First-principles data

compound; space group; system; functional; result
Sc2InN3 (scandium indium nitride); C2/m, No. 12; (100) facet, film 6.8 angstroms in thickness; DFT (PBEsol); electron affinity (EA) 3.4 eV
NaSbTe2; R-3m, No. 166; neutral vacant tellurium site, 28-site supercell; DFT (PBEsol); "avg. 1NN radial relaxation around the defect (+ outward, − inward) -0.069 angstrom; largest displacement magnitude among host-lattice atoms 0.315 angstrom"